Calculated properties

Nd2MgHfO6 (space group P21/c) by r²SCAN (remark: without LO-TO splitting) -> maximum zone-center phonon frequency (no LO-TO splitting) 693 cm⁻¹
Ca3Pr4C2Br10 (space group P-1), neutral Pr vacancy by r2SCAN+rVV10 (remark: 4f moments left out) -> vacancy-induced change in total magnetic moment 1 Bohr magnetons
AcScS<sub>3</sub> (1 0 1) surface (space group #62) by r2SCAN+rVV10 -> surface formation energy 0.95 J m⁻²
MgTiN<sub>2</sub> (space group #26), point defect V<sub>N</sub><sup>0</sup> by r²SCAN -> vacancy-induced change in total magnetic moment 0.00 Bohr magnetons
CsBaCa<sub>2</sub>SnSb (space group #129) by r2SCAN+rVV10 -> mass density 4.05 g/cm^3, energy relative to the most stable decomposition products 13 meV per atom, cohesive energy of the solid 3.21 eV per atom
BaSrI<sub>4</sub> (2 1 0) surface (space group #19) by r2SCAN+rVV10 -> surface formation energy 0.28 J m⁻²
ZnAl2P2S (space group Pca21) by a search for surface states (r2SCAN) -> calculated combined extension of occupied and unoccupied surface states into the gap 0.02 eV, calculated in-gap extent of occupied surface states above the bulk VBM 0.00 eV, calculated band gap narrowing due to unoccupied surface states 0.02 eV
ThPa<sub>3</sub>NbV<sub>4</sub>Si<sub>3</sub>O<sub>28</sub> (1 0 0) surface (space group #1), on: anion by r²SCAN -> anion-site hydrogen adsorption energy ΔE<sub>ads</sub> -1.90 eV
Tl2GeO3 (space group P-1), carriers: electrons by HSE -> minimum direct CB1–CB2 splitting near the CBM (HSE06, up to 5 eV) 0.53 eV
Ba<sub>10</sub>V<sub>6</sub>O<sub>25</sub> (space group #174) by HSE -> calculated lowest direct bandgap 3.62 eV, calculated band-gap energy (incl. SOC) 3.60 eV
Sc<sub>2</sub>CuAl<sub>3</sub> (12-32) surface (space group #166) by r²SCAN -> workfunction 3.84 eV
MnFeOs<sub>3</sub> (space group #63) by r²SCAN -> volume per atom 13.3 A^3/atom